Simulation summary

## trigonal GaAl$_{2}$P$_{3}$ (gallium aluminum phosphide) in P3m1, no. 156, pressurized to 1.5 GPa
GFN1-xTB (tight binding) results
volume: 21.3 Å³/atom

## CuAu-ordered CuAlSe$_{2}$
PBEsol+D3 results
formation energy: -0.59 eV/atom